Calculated properties

Crystal	Space group	Functional	Heat of formation [eV/atom]
triclinic Li3RbSiO4	#2	r²SCAN	-2.43
Ba2AuBi	I4/mmm	r²SCAN+rVV10	-0.99
orthorhombic PdCsO2	#63	r²SCAN	-0.96
NbFeCo2	Fm-3m	r²SCAN	-0.12